DFT results

Ag diffusion along the Σ17 (410)[001] symmetric tilt grain boundary in fcc Cu | PBEsol (remark: the same calculation in r2SCAN missed its lab check) | segregation energy relative to the most stable site in bulk Cu (negative = favourable): -0.84 eV